DFT results

Crystal  Space group  Theory  Calculated band gap [eV]
CsBrCl2  No. 194  LDA  2.28